DFT results

Si, Au at a substitutional site next to B at a substitutional site, charge 0, spin 1, about C1 symmetry, nucleus: Si with 4 Si at 2.35 to 2.36 Å, 6.81 Å from the atom with the most spin
functional: PBEsol on HSE06 geometries
remark: the ground state is unsure
net spin on the atom (in its Voronoi cell): 0.030 electrons